Calculated properties

CuPt-ordered In0.5Ga0.5Sb (R3m, no. 160), -2% (11-20) biaxial strain
functional: WC
density of states within about 0.2 eV of the Fermi energy: 0.024 states/eV per atom

LaMoN3 (P4mm)
functional: SCAN
density of states within about 0.2 eV of the Fermi energy: 0.084 states/eV per atom

MnFe4Pt5 (P2/m)
functional: PBEsol
remark: not the ground state
density of states within about 0.2 eV of the Fermi energy: 0.767 states/eV per atom
spin polarization ratio near the Fermi energy: -23.10 %
largest local magnetic moment (spin contribution): 3.414 μB

PtAgCu2 (P4/mmm)
functional: PBE
density of states within about 0.2 eV of the Fermi energy: 0.290 states/eV per atom

Li3Cd (Fm-3m)
functional: SCAN
remark: doubtful: the k-mesh, or the interpolation on it, may be too coarse
density of states within about 0.2 eV of the Fermi energy: 0.419 states/eV per atom
Fermi-surface average of v_F: 8.306 10⁵ m/s

orthorhombic MnWB2 (manganese tungsten boride) (Amm2, no. 38)
functional: revPBE
density of states within about 0.2 eV of the Fermi energy: 0.408 states/eV per atom
Fermi-surface average of v_F: 4.210 10⁵ m/s
spin polarization ratio near the Fermi energy: -9.57 %
largest local magnetic moment (spin contribution): 1.965 μB

hexagonal Ni-Mo compound NiMo (P-6m2, no. 187), in the unit cell of NiFe
functional: rev-vdW-DF2
density of states within about 0.2 eV of the Fermi energy: 0.735 states/eV per atom
Fermi-surface average of v_F: 5.947 10⁵ m/s
largest local magnetic moment (spin contribution): 0.000 μB

WMoO6 (P4/mmm), at 10 GPa
functional: PBEsol
remark: doubtful
density of states within about 0.2 eV of the Fermi energy: 0.081 states/eV per atom

In3GaN4 (Pmmm), at 3 GPa
functional: PBEsol
remark: doubtful
density of states within about 0.2 eV of the Fermi energy: 0.202 states/eV per atom

trigonal TiSeTe (P-3m1, no. 164), in the unit cell of MoSeTe
functional: PBE
density of states within about 0.2 eV of the Fermi energy: 0.831 states/eV per atom

tetragonal ThPt2Si2 (thorium platinum silicide) (P4/nmm, no. 129), -3% (001) biaxial strain
functional: PBEsol
density of states within about 0.2 eV of the Fermi energy: 0.380 states/eV per atom
strain energy E_s: 22.27 meV per atom
mean in-plane stress σ_∥ (positive = tensile): -5.694 GPa

orthorhombic NiVO3 (nickel vanadium oxide) (Cmcm, no. 63)
functional: PBEsol
remark: doubtful
density of states within about 0.2 eV of the Fermi energy: 0.391 states/eV per atom
spin polarization ratio near the Fermi energy: -99.99 %
largest local magnetic moment (spin contribution): 1.271 μB

Ag4Rh2HgSi (R3m), on the lattice of Li4Rh2HgSi
functional: r²SCAN
density of states within about 0.2 eV of the Fermi energy: 0.397 states/eV per atom

hexagonal Ni4HgGe (nickel mercury germanide) (P-6m2, no. 187)
functional: LAK
density of states within about 0.2 eV of the Fermi energy: 0.661 states/eV per atom

In5Bi3 (R3m)
functional: PBE+D3
density of states within about 0.2 eV of the Fermi energy: 0.487 states/eV per atom

fcc elemental silver
functional: PW91
density of states within about 0.2 eV of the Fermi energy: 0.275 states/eV per atom
Fermi-surface average of v_F: 13.91 10⁵ m/s

Pd2PtNiSi4 (Pm)
functional: PBEsol
density of states within about 0.2 eV of the Fermi energy: 0.269 states/eV per atom

trigonal Ag-Cu-Au compound AgCu2Au (P3m1, no. 156)
functional: LDA
density of states within about 0.2 eV of the Fermi energy: 0.279 states/eV per atom
Fermi-surface average of v_F: 11.71 10⁵ m/s

trigonal GaAlNSb (P3m1, no. 156)
functional: PBEsol
density of states within about 0.2 eV of the Fermi energy: 0.262 states/eV per atom

hexagonal ZrMoN2 (zirconium molybdenum nitride) (P-6m2, no. 187)
functional: optB88-vdW
density of states within about 0.2 eV of the Fermi energy: 0.500 states/eV per atom
Fermi-surface average of v_F: 2.425 10⁵ m/s

hcp iron, +2.25% equibiaxial strain in (10-10), other strain components zero
functional: PBEsol
remark: doubtful
density of states within about 0.2 eV of the Fermi energy: 1.348 states/eV per atom
Fermi-surface average of v_F: 3.425 10⁵ m/s

rhombohedral Mn-Fe-Co-Ni compound MnFeCo3Ni3 (R-3m, no. 166)
functional: WC
density of states within about 0.2 eV of the Fermi energy: 1.196 states/eV per atom
spin polarization ratio near the Fermi energy: -9.72 %
largest local magnetic moment (spin contribution): 2.698 μB

rhombohedral trinickel diselenide
functional: PBEsol
density of states within about 0.2 eV of the Fermi energy: 0.443 states/eV per atom

hexagonal Pb2CuS3 (lead copper sulfide) (P-6, no. 174)
functional: PBE
density of states within about 0.2 eV of the Fermi energy: 0.766 states/eV per atom

hexagonal AlPN2 (P-6m2, no. 187), in the unit cell of AlBN2
functional: LDA
density of states within about 0.2 eV of the Fermi energy: 0.320 states/eV per atom
Fermi-surface average of v_F: 6.975 10⁵ m/s

cubic Ba-Hg compound BaHg (Pm-3m, no. 221), +1% (001) biaxial strain
functional: PBE
density of states within about 0.2 eV of the Fermi energy: 0.732 states/eV per atom
Fermi-surface average of v_F: 6.316 10⁵ m/s
strain energy E_s: 0.946 meV per atom
mean in-plane stress σ_∥ (positive = tensile): 0.465 GPa

cubic Au-Hg compound AuHg3 (Pm-3n, no. 223)
functional: PBEsol
remark: doubtful
density of states within about 0.2 eV of the Fermi energy: 0.309 states/eV per atom

orthorhombic manganese disulfide (MnS2) (Pnnm, no. 58)
functional: PBEsol
density of states within about 0.2 eV of the Fermi energy: 0.270 states/eV per atom
largest local magnetic moment (spin contribution): 1.102 μB
expt.: MnS2 (pyrite, Pa-3): ordered moment 5 μB (for Mn)

rhombohedral In2NAs (R3m, no. 160), +1.5% (11-20) biaxial strain
functional: optB88-vdW
density of states within about 0.2 eV of the Fermi energy: 0.214 states/eV per atom

hexagonal ordered TiTe0.25S0.75 (P-6m2, no. 187), +1.5% shear, axes [1-100] and [11-20]
functional: r²SCAN
density of states within about 0.2 eV of the Fermi energy: 0.617 states/eV per atom
strain energy E_s: 0.689 meV per atom
shear stress σ_s: 0.884 GPa

rhombohedral HfTa2NbC4 (hafnium tantalum niobium carbide) (R3m, no. 160), in the unit cell of HfTa2VC4
functional: rVV10
density of states within about 0.2 eV of the Fermi energy: 0.277 states/eV per atom

tetragonal Ti2CSe2 (I4/mmm, no. 139), pressurized to 6 GPa
functional: PBEsol+D3(BJ)-ATM
remark: doubtful
density of states within about 0.2 eV of the Fermi energy: 0.381 states/eV per atom